polar Pca2₁ phase of HfO$_{2}$ with 6.25 cat.% Y and 3.12 cat.% Mo, zero external stress, one special quasi-random Hf$_{29}$Y$_{2}$MoO$_{64}$ cell, domain-wall-free switching with interchange of the spacer and polar layers
functional: r2SCAN+rVV10
remark: another path to the same state is lower
V‡ per cation site: 35.53 Å^3
theoretical electronic band gap (at the transition state): 2.61 eV

tetragonal (P42/nmc) Hf0.75Zr0.25O2 with Gd on 6.25% of the cation sites and compensating vacancies on 1.56% of the O sites, stress-free, one quasi-random Hf23Zr7Gd2O63 cell
functional: r2SCAN+rVV10
volume per cation: 33.36 Å^3

vacancy-compensated Be-doped Pca2₁ HfO$_{2}$, Be on 3.12% of cation sites and vacancies on 1.56% of O sites, -2% biaxially strained (001) film, disorder represented by a single Hf$_{31}$BeO$_{63}$ SQS, concerted polarization flip, polar and spacer layers exchanging roles
functional: r2SCAN+rVV10
V‡ per cation site: 32.22 Å^3
theoretical electronic band gap (at the transition state): 4.77 eV

antipolar orthorhombic (Pbca) ZrO2 with Sc on 6.25% of the cation sites, compensating vacancies on 1.56% of the O sites and uncompensated vacancies on 3.12% of the O sites, stress-free, one quasi-random Zr30Sc2O61 cell
functional: r2SCAN+rVV10
volume per cation: 33.48 Å^3

polar orthorhombic (Pca21) Hf0.5Zr0.5O2 with Al on 6.25% of the cation sites and H on 3.12% of the anion sites, stress-free, one quasi-random Hf15Zr15Al2O62H2 cell, uniform polarization reversal with oxygen crossing the cation planes, through Pbcm
functional: r2SCAN+rVV10
V‡ per cation site: 32.24 Å^3
theoretical electronic band gap (at the transition state): 4.40 eV

Mg/Ti co-substituted wurtzite AlN with cation-site fractions of 8.33% Mg and 8.33% Ti, biaxially strained (+3%) (0001) film, single Al$_{40}$Mg$_{4}$Ti$_{4}$N$_{48}$ SQS, coherent polarization reversal through the layered hexagonal phase
functional: r2SCAN+rVV10
V‡ per cation site: 19.41 Å^3
c/a ratio at the transition state: 1.316
theoretical electronic band gap (at the transition state): 1.39 eV

wurtzite AlN doped with O (6.25% of anion sites), charge-compensated by cation vacancies (2.08% of cation sites), (0001) film at +2% biaxial strain, Al47N45O3 cell, lowest unconstrained path found for polarization reversal in 48 formula units
functional: r2SCAN+rVV10
V‡ per cation site: 21.49 Å^3
c/a ratio at the transition state: 1.564
theoretical electronic band gap (at the transition state): 3.90 eV

Li+Ti co-substituted rocksalt AlN (cation-site fractions: 2.08% Li, 4.17% Ti), stress-free, Al$_{45}$Ti$_{2}$LiN$_{48}$ SQS supercell, one configuration
functional: r2SCAN+rVV10
volume per cation: 16.58 Å^3

Pca2₁ HfO$_{2}$ with 12.5% Ce on the cation sites, (111) film, in-plane biaxial strain +2%, a single quasi-random Hf$_{28}$Ce$_{4}$O$_{64}$ configuration, best (lowest) unconstrained path found for reversing P in 32 f.u.
functional: r2SCAN+rVV10
V‡ per cation site: 34.66 Å^3
theoretical electronic band gap (at the transition state): 2.27 eV

layered hexagonal phase of ZnO containing sodium at 16.7% and yttrium at 16.7% of the cation sites, constrained to stay flat, stress-free, Zn$_{32}$Na$_{8}$Y$_{8}$O$_{48}$ SQS supercell, one configuration
functional: r2SCAN+rVV10
volume per cation: 24.69 Å^3
c/a axial ratio: 1.280

polar Pca2₁ phase of HfO$_{2}$ with 3.12 cat.% Mg and 3.12 cat.% W, 0 GPa, one Hf$_{30}$MgWO$_{64}$ quasirandom supercell, lowest of the unconstrained ferroelectric switching paths found, 32 formula units
functional: r2SCAN+rVV10
V‡ per cation site: 32.74 Å^3
theoretical electronic band gap (at the transition state): 2.84 eV

tetragonal (P42/nmc) Hf$_{0.5}$Zr$_{0.5}$O$_{2}$ co-doped with 3.12 at.% Ca and 6.25 at.% Ta (cation basis), stress-free, Zr$_{15}$Hf$_{14}$Ta$_{2}$CaO$_{64}$ SQS supercell, one configuration
functional: r2SCAN+rVV10
remark: the tetragonal cell is distorted, and is tetragonal only on average
volume per cation: 33.43 Å^3